Simulation summary

LaAlSeS (space group Pm) | LDA (remark: without LO-TO splitting) | highest zone-center phonon: 324 cm⁻¹
tungsten molybdenum silicide WMoSi2 (space group P-6m2) | PBEsol+DMFT | largest lasting moment of a d shell in the paramagnet: 0.039 μB | largest instantaneous moment of a d shell: 1.706 μB | mass enhancement of the quasiparticles: 1.054
intermetallic Hf4RhIn (space group P4/mmm) | LDA | density of states within about 0.2 eV of the Fermi level: 0.691 states/eV per atom
manganese aluminum hydride MnAlH6 (space group R-3) | HSE06 (remark: doubtful: it relaxed to a cell whose proportions differ from the given one's by over 8%; without LO-TO splitting) | highest zone-center phonon: 1909 cm⁻¹
CdZn3Ge2O8 (space group R-3m) | PET-OMAD-S (machine-learned potential) | lowest optical phonon at the zone centre (negative if imaginary): 74.20 cm⁻¹ | mean lattice thermal conductivity at 300 K: 4.512 W/(m K) | lattice thermal conductivity across the c axis at 300 K: 4.434 W/(m K) | lattice thermal conductivity along the c axis at 300 K: 4.669 W/(m K) | mean lattice thermal conductivity at 300 K with a single isotope of each element: 4.579 W/(m K)
intermetallic Hf2Ti2In (space group Immm) | TPSS (remark: doubtful: it includes the strain energy of another functional's geometry) | energy of mixing from Ti4In and Hf4In in the Immm structure: -0.646 meV/atom
LiBC4N4 (space group P-43m) | GGA-PBEsol | volume: 16.6 Å³ per atom
intermetallic NbRuCo2 (space group P4/mmm) | HSE06 | bulk modulus: 276 GPa
rubidium silver germanide RbAgGe2 (space group P4/mmm) | AM05 | formation energy: 0.40 eV per atom
La6As2SbBiP2 (space group C2/m) | TM | density of states within about 0.4 eV of the Fermi level: 0.160 states/eV per atom
CdScSe2 (space group P4/mmm) | LDA | calculated band gap: 0.00 eV
CaIn2Zn2 (space group Fmmm) | HSE06 | density of states within about 0.4 eV of the Fermi level: 0.342 states/eV per atom | highest zone-centre vibration of the computed cell: 228.4 cm⁻¹